DFT results

CuCdZnF6 (space group P-31c) was studied in DFT (r2SCAN), where its magnetic moment equals 0.0 Bohr magnetons per atom.
Within DFT (r2SCAN), In5Co2Zr2Sc2 (space group P2/m, no. 10) is found to have a magnetic moment of 0.0 Bohr magnetons per atom.
PaCaK2S4 (space group P2/m, no. 10) was studied in r²SCAN+rVV10, where its magnetic moment equals 0.0 Bohr magnetons per atom.
La5Mg3 (space group P4/mmm) was studied in DFT (r2SCAN), where its magnetic moment equals 0.2 Bohr magnetons per atom.
Within DFT (r2SCAN), CrHf6Te2 (space group P-62m, no. 189) is found to have a magnetic moment of 0.0 Bohr magnetons per atom.
SrPd4F12 (space group Im-3) was studied in DFT (r2SCAN), where its magnetic moment equals 0.0 Bohr magnetons per atom.
Within r²SCAN+U, Ni2UO2(PO4)2 (space group C2/m) is found to have a magnetic moment of 0.0 Bohr magnetons per atom.
Within DFT (r2SCAN), MgRhPuO6 (space group P-31c) is found to have a magnetic moment of 0.0 Bohr magnetons per atom.
NiCa2N2 (space group I4/mmm, no. 139) was studied in DFT (r2SCAN), where its magnetic moment equals 0.0 Bohr magnetons per atom.
Within DFT (r2SCAN), Ti2NiGe2 (space group C2/m) is found to have a magnetic moment of 0.0 Bohr magnetons per atom.
Mn3Rb2S4 (space group Ibam, no. 72) was studied in r²SCAN+rVV10, where its magnetic moment equals 0.0 Bohr magnetons per atom.
C18H10CuN4O4 (space group P-1, no. 2) was studied in r²SCAN+rVV10, where its magnetic moment equals 0.0 Bohr magnetons per atom.
BaCoGa4 (space group Pmma) was studied in DFT (r2SCAN), where its magnetic moment equals 0.0 Bohr magnetons per atom.
Pd4WTi5 (space group P4/mmm, no. 123) was studied in DFT (r2SCAN), where its magnetic moment equals 0.1 Bohr magnetons per atom.
Cr2Ra2KF11 (space group I4/mmm, no. 139) was studied in r²SCAN+U, where its magnetic moment equals 0.0 Bohr magnetons per atom.
Within DFT (r2SCAN), CePuP2 (space group R-3m) is found to have a magnetic moment of 1.5 Bohr magnetons per atom.
ZnPt3Ti2 (space group C2/m, no. 12) was studied in DFT (r2SCAN), where its magnetic moment equals 0.0 Bohr magnetons per atom.
Within DFT (r2SCAN), AuNa2O2 (space group I4/mmm, no. 139) is found to have a magnetic moment of 0.2 Bohr magnetons per atom.
Zr7Am2O16 (space group R-3, no. 148) was studied in DFT (r2SCAN), where its magnetic moment equals 0.6 Bohr magnetons per atom.
Within DFT (r2SCAN), RuVNb4 (space group P4/mmm, no. 123) is found to have a magnetic moment of 0.0 Bohr magnetons per atom.
IrRh4Ni3 (space group C2/m, no. 12) was studied in DFT (r2SCAN), where its magnetic moment equals 0.6 Bohr magnetons per atom.
YbCsP2O7 (space group P2_1/c, no. 14) was studied in DFT (r2SCAN), where its magnetic moment equals 0.1 Bohr magnetons per atom.
Within DFT (r2SCAN), Ca4SiBi (space group C2/c, no. 15) is found to have a magnetic moment of 0.1 Bohr magnetons per atom.
Li4Co3VP4O16 (space group Pm, no. 6) was studied in r²SCAN+U, where its magnetic moment equals 0.0 Bohr magnetons per atom.